Computed values

Si, carbon–platinum defect pair (C_i–Pt_Si), charge -1, spin 1/2, about Cs symmetry, nucleus: Si with 4 Si at 2.34 to 2.36 Å, 5.27 Å from the atom with the most spin, mean of 2 alike
functional: r²SCAN on HSE06 geometries
local spin population from Voronoi analysis: 0.014 electrons

monoclinic HfO2 in P21/c, C on O's site next to Si on Hf's site, charge +3, spin 1/2, on the O site with 3 Hf at a mean 2.08 Å, about C1 symmetry, nucleus: Hf with 7 O at 2.04 to 2.42 Å, 3.2 Å from the atom with the most spin
functional: HSE06 hybrid DFT
local spin population from Voronoi analysis: 0.014 electrons
PAW-sphere s spin population of the atom: 0.001 electrons
integrated p spin density inside the atomic PAW sphere: 0.002 electrons
Nd↑ − Nd↓ in the atom's PAW sphere: 0.011 electrons

4H-SiC in P63mc, F on C's site next to P on Si's site, 4H polytype, charge +1, spin 1/2, on the hexagonal site of Si and the quasi-cubic site of C, about C1 symmetry, nucleus: C with 1 P at 1.87 Å and 3 Si at 1.88 to 1.91 Å, 4.88 Å from the atom with the most spin
functional: r²SCAN on HSE06 geometries
local spin population from Voronoi analysis: 0.032 electrons

Si2N2O in Cmc21, B on Si's site next to interstitial H, charge +1, spin 1/2, about C1 symmetry, nucleus: Si with 1 O at 1.61 Å and 3 N at 1.70 to 1.82 Å, 1.82 Å from the atom with the most spin
functional: r²SCAN on HSE06 geometries
local spin population from Voronoi analysis: -0.006 electrons